Formula & System & Theory & Remark & Surface density of contacts between the film's Zr and the electrode's Ir [per nm²] & d$_{min}$(Zr_film–Ir_electrode) [Å] & ⟨d⟩ of Zr(film)–Ir(electrode) contacts [Å] \\
\hline
Ir(111)/Pca2_1-Hf$_{0.5}$Zr$_{0.5}$O$_{2}$(111)/Ir(111) junction in short circuit & 6 cation planes thick, ordered alloy, fcc Ir strained to fit the film, abrupt single-domain model, polarization counted from cubic fluorite, with 1/2 O removed for each outermost cation at its top interface, polarized away from the top interface, at the interface that the polarization points away from & r2SCAN+rVV10 & not checked against measurements & 17.7 & 2.80 & 3.24 \\
a shorted capacitor of polar (Pca21) Hf0.5Zr0.5O2 (001) between O-ended IrO2(100) electrodes & 8 cation planes thick, ordered alloy, rutile IrO2 strained to fit the film, abrupt single-domain model, polarization counted from cubic fluorite, with 1/2 O added and 1/2 H added for each outermost cation at its top interface, polarized toward the top interface, at the interface that the polarization points toward & r2SCAN+rVV10 & not checked against measurements; the film reconstructed here & 6.3 & 2.95 & 3.42 \\